compound; system; theory; remark; isotropic ²⁷Al hyperfine coupling a [MHz]; axial ²⁷Al hyperfine coupling b (A∥ = a + 2b) [MHz]
α-Al2O3; C-on-Al substitution (C(Al)), charge 0, spin 1/2, about C3 symmetry, nucleus: Al with 6 O at 1.76 to 2.19 Å, 2.95 Å from the atom with the most spin, mean of 3 alike; PBEsol on HSE06 geometries; the isotropic part lacks core polarization; 11.3; 1.32
aluminum nitride (AlN); Cl-on-N substitution (Cl(N)), charge -1, spin 1/2, about Cs symmetry, nucleus: Al with 4 N at 1.87 to 1.90 Å, 5.22 Å from the atom with the most spin, mean of 2 alike; PBEsol on HSE06 geometries; the isotropic part lacks core polarization; 13.2; 0.44